[r²SCAN] Zr4Ru2In5 (P2/m, no. 10): elastic modulus c46 = 2.0 GPa
[r²SCAN] EuPdGa3 (Cmcm): elastic modulus c11 = 133 GPa, elastic modulus c12 = 58.0 GPa, elastic modulus c13 = 61.5 GPa, elastic modulus c22 = 144 GPa, elastic modulus c23 = 51.3 GPa, elastic modulus c33 = 126 GPa
[r²SCAN] SrPdIn2 (Cmcm, no. 63): elastic modulus c11 = 104 GPa, elastic modulus c12 = 39.6 GPa, elastic modulus c13 = 56.0 GPa, elastic modulus c22 = 58.7 GPa, elastic modulus c23 = 28.4 GPa, elastic modulus c33 = 89.7 GPa
[r²SCAN+U+rVV10] NaCo2(SO3)2(OH)·H2O (P-1, no. 2): elastic modulus c44 = 18.3 GPa, elastic modulus c55 = 24.6 GPa, elastic modulus c66 = 28.2 GPa, elastic modulus c14 = -10.8 GPa, elastic modulus c15 = 3.1 GPa, elastic modulus c16 = 7.5 GPa